When a (010) slab of monoclinic Cs2BaCd2O4 (No. 12) (5.9 Å slab) is calculated with DFT-LDA, the surface energy is 0.71 J m⁻².
When a (001)-cut slab of La3Ni3Ge2 (slab thickness of about 8 Å, surface indexed in the ordered cell) is calculated with GGA-PBEsol, the average DOS within approximately ±0.2 eV of the Fermi level is 0.966 states/eV per atom.
We ran r²SCAN on a neutral oxygen vacancy (VO) (site 4 of 4) in orthorhombic Ba2SrTi3O9 (No. 35) (30 atoms/cell) and found that its mean outward NN displacement Δr around the defect is 0.104 Å and its maximum host-atom displacement is 0.141 Å.
We ran r²SCAN on a (110) slab of tetragonal Hf4MnFe3 (No. 123) (6.6 Å slab) and found that its total magnetic moment per atom is 0.71 μB/atom.
We ran MACE-MPA-0 (machine-learned potential) on monoclinic Sr2Pd3Au3Ga2 (No. 12) and found that its θD from elastic constants is 187.0 K.
When monoclinic zirconium trisulphide (No. 11) is calculated with HSE06@PBE, the calculated smallest direct gap is 2.192 eV. Experiment gives it a smallest direct gap of 2.57 eV (ZrSe3 type, single crystal, E perpendicular to b, optical absorption).
When a (100) slab of orthorhombic YAgSi (No. 62) (14.1 Å slab) is calculated with HSEsol (remark: doubtful: it includes the strain energy of another functional's geometry), the surface energy is 1.62 J m⁻².
When a (100) slab of orthorhombic BeZn4Se3Te2 (No. 44) (6.1 Å slab) is calculated with HSE, the calculated smallest direct gap is 2.530 eV.
When a neutral molybdenum vacancy (VMo) (site 1 of 3) in trigonal TaMo2N3 (No. 162) (36 atoms/cell) is calculated with AM05 (remark: doubtful: the average over energy may be far from the value at the Fermi level itself, and can even change the other way), the average DOS within approximately ±0.4 eV of the Fermi level is 0.362 states/eV per atom.
We ran r²SCAN on tellurium-site phosphorus (PTe) in tetragonal Cu4TiTe4 (No. 121) (1 of 16 replaced) and found that its substitution energy is 0.60 eV.
We ran PET-MAD-S 1.6 (machine-learned potential) on the (11-20) surface of Y3AsS2 (P-3m1) (3.9 Å film) and found that its surface energy is 1.23 J m⁻².
When tetragonal Cu4MnTe4 (No. 121) is calculated with BEEF-vdW, the total magnetic moment per atom is 0.35 μB/atom.